DFT results

Task: estimate the rev-vdW-DF2 result for Pb₃C₂Ge (P3m1, No. 156).
Answer: near-Fermi-level density of states (DOS, window half-width ≈ 0.4 eV) 0.257 states/eV per atom

Q: What does GGA-PBEsol give for RbOs₂Se₆ (Fd3̄m, No. 227)?
A: The near-Fermi-level density of states (DOS, window half-width ≈ 0.4 eV) is 0.936 states/eV per atom.